Calculated properties

Formula & Symmetry & Case & Method & Remark & Result & measured \\
\hline
δ-Al$_{3}$Pd$_{2}$ & - & under +3.38% shear between [0001] and [11$\bar{2}$0] & BLYP & - & density of states within about 0.2 eV of the Fermi level 0.233 states/eV per atom & - \\
C$_{10}$H$_{10}$Br$_{2}$CdN$_{6}$O$_{2}$ & P$\bar{1}$ & - & rVV10 & - & bulk modulus 20 GPa & - \\
Sc4Te3Se & Cmmm & Imma order with 42% unlike pairs & LDA & doubtful: it includes the strain energy of another functional's geometry & energy relative to the Cmmm order 0.027 meV/atom & - \\
CuNpPO & P4/nmm & uniaxial strain ∥ [001]: +2.4% & BLYP & - & magnetic moment 0.8 μB per atom & - \\
C$_{4}$Br$_{2}$F$_{6}$Te & C2/c & - & r2SCAN+D3(BJ) & - & hole mass (harmonic mean over directions) 2.385 m_e & - \\
SnCdPb$_{2}$Te$_{4}$ & F222 & - & r²SCAN & - & volume 33 Å³ per atom & - \\
ScOBr & Pmmn & - & HSE06+BSE & - & binding energy of the lowest direct exciton 0.795 eV; energy of the lowest bright exciton 4.147 eV; refractive index at 589 nm with excitons 2.115 & - \\
fergusonite YNbO4 & C2/c & +3.38% shear strain between [100] and [010] & r²SCAN & - & theoretical band gap 4.1 eV & unstrained YNbO4 (C2/c): optical gap = 4.3 eV (luminescence excitation spectrum) \\
Ta$_{6}$VZr$_{3}$Si$_{8}$ & P1 & - & HSE & doubtful & largest spin moment on one atom 2.075 μB & - \\
MgCoSn & P4/nmm & - & PET-OMat-S (machine-learned potential) & without LO-TO splitting & highest zone-center phonon 259 cm⁻¹ & - \\
Fe$_{2}$RuTi & P4/mmm & - & GGA-PBEsol & not the ground state & density 8.646 g/cm³; mean distance to the nearest neighbour 2.511 Å; lattice constant a 3.551 Å; lattice constant c 3.969 Å; mean distance from the Ti site to its 12 nearest neighbours 2.612 Å & - \\
InB$_{3}$N$_{4}$ & Imm2 & - & r²SCAN & doubtful: the gap is so narrow that the bands may be inverted & electron effective mass 0.64 electron masses & - \\
Ni$_{5}$Li & R32 & - & MS0 & - & theoretical band gap 0.0 eV & - \\
Hg$_{2}$PbSeTe$_{2}$ & I4/mmm & - & MACE-MPA-0 (machine-learned potential) & - & formation energy -0.2 eV per atom & - \\
Ca$_{2}$SbH & P4/nmm & - & r²SCAN & - & hole mass (harmonic mean over directions) 0.465 m_e; shear modulus (Hill average) 33.62 GPa; Young's modulus (Hill average) 80.75 GPa; elastic constant C11 84.17 GPa; elastic constant C12 26.88 GPa & - \\
Hg$_{4}$PbMg$_{2}$Se$_{7}$ & R3m & - & GGA-PBEsol & - & volume 29 Å³ per atom & - \\